We ran PBEsol on Ca2PCl in P3m1 and found that its formation energy from the elements is -1.66 eV per atom.
When VHI in P63/mmc is calculated with MACE-MPA-0 (machine-learned potential), the formation energy from the elements is 0.14 eV per atom.
We ran PBEsol on RbAgF3 in I4/mcm (remark: doubtful: it includes the strain energy of another functional's geometry) and found that its formation energy from the elements is -1.84 eV per atom.
We ran PET-OMat-S (machine-learned potential) on RuCoRh in I4mm and found that its formation energy from the elements is 0.10 eV per atom.
When YPt2CdP in P4/nmm is calculated with PBEsol, the formation energy from the elements is -0.65 eV per atom.
When wurtzite zinc(II) selenide is calculated with RPBE, the formation energy from the elements is -0.68 eV per atom. When ZnSe (F-43m) is measured, the formation enthalpy is -163 kJ/mol.
We ran LDA on V3PtZn8 in P4/mmm (remark: not the ground state; doubtful: it includes the strain energy of another functional's geometry) and found that its formation energy from the elements is -0.08 eV per atom.
We ran PW91 on Ba2SnPbO6 in P4/mmm (remark: doubtful: it includes the strain energy of another functional's geometry) and found that its formation energy from the elements is -1.94 eV per atom.